Relaxed structures from a DFT study of Hf on Se's site in free-standing monolayer 2H-MoSe2

They can include metastable forms and reference structures, such as a clean host or a free molecule. Learned potentials proposed many of the starting structures, and made any amorphous part.

A slab (HfMo36Se71, charge -1, net moment 1 μB), relaxed in r2SCAN+rVV10:
108
Lattice="19.822 0 0 -9.911 17.1663 0 0 0 19" pbc="T T F"
Se -0.005 1.906 7.699
Se 3.355 1.875 7.831
Se 16.457 1.874 7.831
Se -1.654 4.833 7.832
Se 1.646 4.831 7.833
Se -8.2 16.177 7.828
Se 8.191 16.177 7.828
Se 4.955 4.768 7.948
Se 14.858 4.767 7.948
Se -0.004 7.669 7.929
Se 9.906 13.344 7.942
Se -4.923 16.191 7.93
Se 4.914 16.19 7.931
Se 6.612 1.911 7.959
Se 9.906 1.91 7.984
Se 13.201 1.911 7.96
Se 8.258 4.768 7.983
Se 11.556 4.768 7.983
Se -3.318 7.634 7.958
Se 3.309 7.633 7.958
Se 6.606 7.629 7.982
Se 9.907 7.627 7.99
Se 13.208 7.628 7.982
Se -4.962 10.485 7.982
Se -1.659 10.498 7.97
Se 1.651 10.499 7.97
Se 4.953 10.485 7.982
Se 8.255 10.486 7.982
Se 11.558 10.486 7.982
Se -6.609 13.338 7.957
Se -3.301 13.342 7.969
Se -0.005 13.349 7.977
Se 3.293 13.342 7.97
Se 6.6 13.338 7.957
Se -1.645 16.21 7.971
Se 1.636 16.21 7.971
Mo -0.005 0.023 9.377
Mo -1.63 2.843 9.388
Mo 1.619 2.842 9.391
Mo 3.297 0.007 9.522
Mo 16.517 0.006 9.522
Mo -0.003 5.717 9.523
Mo 6.6 0.001 9.609
Mo 9.907 0.001 9.633
Mo 13.212 0.001 9.609
Mo 4.915 2.847 9.578
Mo 14.898 2.847 9.578
Mo 8.246 2.86 9.634
Mo 11.567 2.859 9.635
Mo -3.281 5.695 9.576
Mo 3.271 5.695 9.577
Mo 6.595 5.716 9.627
Mo 9.907 5.72 9.643
Mo 13.22 5.715 9.627
Mo -1.657 8.577 9.608
Mo 1.648 8.577 9.608
Mo 4.948 8.573 9.633
Mo 8.254 8.582 9.642
Mo 11.56 8.582 9.642
Mo 14.866 8.573 9.632
Mo -3.308 11.443 9.632
Mo -0.004 11.44 9.629
Mo 3.3 11.443 9.632
Mo 6.605 11.448 9.632
Mo 13.208 11.449 9.632
Mo 9.907 11.456 9.625
Mo -8.273 14.336 9.573
Mo -4.962 14.304 9.608
Mo -1.659 14.304 9.629
Mo 1.649 14.304 9.63
Mo 4.954 14.304 9.608
Mo 8.263 14.336 9.573
Se 3.162 1.895 11.185
Se 16.652 1.895 11.185
Se -1.577 4.656 11.179
Se 1.569 4.656 11.18
Se 4.912 4.743 11.245
Se 14.901 4.743 11.245
Se -0.004 7.587 11.231
Se 9.906 13.395 11.244
Se -4.996 16.231 11.23
Se 4.987 16.231 11.231
Se -8.322 16.336 11.177
Se 8.314 16.336 11.178
Hf -0.009 1.877 11.301
Se 6.557 1.908 11.262
Se 9.906 1.907 11.288
Se 13.256 1.908 11.262
Se 8.243 4.764 11.291
Se 11.571 4.764 11.29
Se -3.288 7.587 11.26
Se 3.28 7.587 11.26
Se 6.594 7.619 11.29
Se 9.907 7.628 11.298
Se 13.22 7.619 11.289
Se -4.96 10.487 11.286
Se -1.655 10.475 11.279
Se 1.647 10.476 11.279
Se 4.952 10.487 11.286
Se 8.259 10.503 11.288
Se 11.555 10.503 11.288
Se -0.005 13.349 11.283
Se -6.637 13.387 11.258
Se -3.32 13.357 11.279
Se 3.311 13.357 11.28
Se 6.628 13.387 11.258
Se -1.667 16.217 11.28
Se 1.659 16.217 11.28

A slab (HfMo36Se71, charge -1, net moment 1 μB), relaxed in rev-vdW-DF2:
108
Lattice="19.8217 0 0 -9.9108 17.1661 0 0 0 19" pbc="T T F"
Se -0.004 1.906 7.691
Se 3.354 1.88 7.801
Se 16.458 1.88 7.8
Se -1.655 4.827 7.808
Se 1.646 4.828 7.809
Se -8.199 16.181 7.807
Se 8.189 16.18 7.808
Se 6.612 1.908 7.929
Se 13.199 1.907 7.928
Se 4.955 4.765 7.92
Se 14.858 4.764 7.92
Se -3.317 7.631 7.928
Se 3.308 7.631 7.929
Se 6.606 7.632 7.947
Se 13.207 7.633 7.945
Se -0.004 7.666 7.9
Se -4.962 10.485 7.949
Se -1.662 10.498 7.941
Se 1.653 10.498 7.941
Se 8.255 10.487 7.95
Se 11.558 10.488 7.949
Se -6.606 13.338 7.925
Se -3.3 13.345 7.933
Se -0.004 13.348 7.947
Se 3.292 13.344 7.934
Se 6.598 13.338 7.926
Se 9.907 13.35 7.914
Se -4.923 16.189 7.899
Se -1.646 16.208 7.939
Se 1.637 16.208 7.939
Se 4.914 16.188 7.9
Se 9.906 1.909 7.95
Se 8.254 4.768 7.954
Se 11.558 4.768 7.953
Se 9.906 7.628 7.959
Se 4.954 10.484 7.952
Mo -0.004 0.017 9.38
Mo -1.641 2.844 9.388
Mo 1.632 2.845 9.39
Mo 3.302 0.017 9.513
Mo 16.51 0.017 9.513
Mo -0.005 5.72 9.515
Mo 6.6 -0.001 9.594
Mo 9.906 0.003 9.618
Mo 13.213 -0.001 9.594
Mo 4.915 2.839 9.565
Mo 14.897 2.836 9.564
Mo 8.248 2.855 9.619
Mo 11.565 2.855 9.619
Mo -3.28 5.694 9.565
Mo 3.272 5.694 9.566
Mo 6.592 5.726 9.612
Mo 9.907 5.72 9.626
Mo 13.219 5.727 9.611
Mo -1.655 8.574 9.594
Mo 1.646 8.575 9.595
Mo 4.95 8.569 9.618
Mo 8.251 8.582 9.626
Mo 11.561 8.582 9.625
Mo 14.862 8.57 9.617
Mo -0.004 11.438 9.614
Mo 6.606 11.449 9.617
Mo 13.208 11.449 9.616
Mo -3.312 11.452 9.616
Mo 3.302 11.452 9.617
Mo 9.906 11.462 9.609
Mo -8.266 14.333 9.56
Mo -4.957 14.299 9.593
Mo -1.66 14.301 9.614
Mo 1.651 14.301 9.614
Mo 4.949 14.299 9.594
Mo 8.258 14.332 9.561
Se 3.169 1.896 11.202
Se 16.644 1.896 11.202
Se -1.583 4.662 11.191
Se 1.574 4.663 11.191
Se 4.915 4.741 11.247
Se 14.897 4.74 11.245
Se -0.005 7.59 11.237
Se 9.908 13.398 11.245
Se -4.992 16.226 11.236
Se 4.983 16.226 11.237
Se -8.313 16.332 11.187
Se 8.304 16.335 11.189
Hf -0.008 1.882 11.309
Se 6.561 1.905 11.265
Se 9.907 1.906 11.29
Se 13.251 1.904 11.265
Se 8.241 4.764 11.288
Se 11.572 4.764 11.288
Se -3.289 7.589 11.262
Se 3.28 7.589 11.263
Se 6.595 7.623 11.295
Se 9.906 7.629 11.296
Se 13.218 7.624 11.293
Se -4.961 10.486 11.286
Se -1.659 10.476 11.278
Se 1.649 10.476 11.279
Se 4.953 10.486 11.287
Se 8.259 10.503 11.289
Se 11.555 10.503 11.288
Se -0.005 13.348 11.283
Se -6.633 13.385 11.26
Se -3.318 13.359 11.285
Se 3.309 13.359 11.286
Se 6.625 13.385 11.262
Se -1.668 16.216 11.281
Se 1.658 16.216 11.281
